First-principles data

a-InGaZnO4 (low density, 4.75 g/cc), O vacancy (charge +1; the missing O was bonded to 2 In and 1 Ga; nearest metals Ga at 1.7 Å, In at 2.3 Å, In at 2.3 Å, Ga at 3.3 Å and Zn at 3.3 Å) by HSE06 on r²SCAN geometries (remark: not checked against measurements; a learned potential made the glass; this form is never the stable one in HSE06) => standard deviation of the whole ESR pattern from In, Ga and H hyperfine splittings 97.7 mT, standard deviation of the whole ESR pattern from In, Ga and H hyperfine splittings (without the nucleus that adds most) 54.0 mT, participation ratio of the spin (as a share of a cell of about 170 atoms) 0.039
MeSH adsorbed on amorphous SiO2 with 4.1 Si-CH3 per nm², intact molecule, surface coverage 0.69 nm^-2 by r²SCAN+rVV10 (remark: one small patch, and a learned potential made the glass) => shortest nonbonded distance from adsorbate H to surface O 2.46 Å, largest change in S-H bond length on adsorption 0.003 Å, largest change in C-H bond length on adsorption -0.002 Å, largest change in S-C bond length on adsorption 0.001 Å